Computed values

When Sn on Hf's site next to a vacancy of O in monoclinic HfO2 (P21/c) (charge +1, spin 1/2, on the O site with 3 Hf at a mean 2.08 Å, about C1 symmetry, nucleus: O with 3 Hf at 2.06 to 2.09 Å, 3.54 Å from the atom with the most spin) is calculated with hybrid DFT (HSE06) (remark: this charge is never the stable one; the sign means little, as η is near 1), the quadrupole coupling eQVzz/h of ¹⁷O is 0.85 MHz and the field-gradient asymmetry η is 0.96.
When a defect pair of silicon incorporated on the indium sublattice and a native oxygen interstitial (Si_In–O_i) in c-indium sesquioxide (charge +2, spin 1/2, on the In site with 6 O at a mean 2.19 Å, about C1 symmetry, nucleus: O with 1 O at 1.32 Å and 1 Si at 1.87 Å, part of the defect and with the most spin) is calculated with PBEsol on HSE06 geometries (remark: the sign means little, as η is near 1), the quadrupole coupling eQVzz/h of ¹⁷O is -13.9 MHz.
We ran r²SCAN on HSE06 geometries on antimony incorporated on the aluminum sublattice (SbAl) in corundum (aluminium oxide) (charge -1, spin 1/2, about C3 symmetry, nucleus: O with 3 Al at 1.81 to 1.92 Å and 1 Sb at 2.08 Å, 2.08 Å from the atom with the most spin, mean of 3 alike) and found that its quadrupole coupling eQVzz/h of ¹⁷O is -2.08 MHz and its net spin on the atom (in its Voronoi cell) is 0.026 electrons.
When a defect pair of nitrogen incorporated on the oxygen sublattice and an oxygen-site vacancy (NO–VO) in rutile germanium oxide (charge +2, spin 1/2, about C2v symmetry, nucleus: O with 3 Ge at 1.88 to 1.90 Å, 3.21 Å from the atom with the most spin, mean of 2 alike) is calculated with r²SCAN on HSE06 geometries, the quadrupole coupling eQVzz/h of ¹⁷O is 7.79 MHz and the net spin on the atom (in its Voronoi cell) is 0.002 electrons.
When selenium incorporated on the oxygen sublattice (SeO) in InGaZnO4 (indium gallium zinc oxide) (P2/m) (Ga and Zn ordered in rows, charge +1, spin 1/2, on the O site with 2 Ga and 2 Zn at a mean 2.03 Å, about Cs symmetry, nucleus: O with 2 Ga at 1.88 Å and 1 Zn at 2.03 Å, 2.92 Å from the atom with the most spin) is calculated with r²SCAN on HSE06 geometries (remark: this charge is never the stable one), the quadrupole coupling eQVzz/h of ¹⁷O is 6.38 MHz and the net spin on the atom (in its Voronoi cell) is 0.045 electrons.
When a defect pair of arsenic incorporated on the silicon sublattice and a hydrogen interstitial (As_Si–H_i) in low quartz (silicon dioxide) (charge +1, spin 1/2, about C1 symmetry, nucleus: O with 1 Si at 1.65 Å and 1 As at 1.72 Å, 1.72 Å from the atom with the most spin) is calculated with r²SCAN on HSE06 geometries (remark: this charge is never the stable one), the quadrupole coupling eQVzz/h of ¹⁷O is -8.09 MHz and the net spin on the atom (in its Voronoi cell) is 0.040 electrons.
We ran hybrid DFT (HSE06) on carbon incorporated on the lanthanum sublattice (CLa) in hexagonal lanthanum(III) oxide (P-3m1) (charge +3, spin 1, about C1 symmetry, nucleus: O with 1 C at 1.28 Å and 3 La at 2.67 to 3.18 Å, 3.13 Å from the atom with the most spin) (remark: a lower, rearranged state exists; not fully relaxed; the sign means little, as η is near 1) and found that its quadrupole coupling eQVzz/h of ¹⁷O is 6.97 MHz and its field-gradient asymmetry η is 1.
We ran r²SCAN on HSE06 geometries on selenium incorporated on the oxygen sublattice (SeO) in wurtzite zinc(II) oxide (P6_3mc) (charge +1, spin 1/2, about C1 symmetry, nucleus: O with 4 Zn at 1.95 to 1.99 Å, 3.29 Å from the atom with the most spin) and found that its quadrupole coupling eQVzz/h of ¹⁷O is -0.84 MHz and its net spin on the atom (in its Voronoi cell) is 0.039 electrons.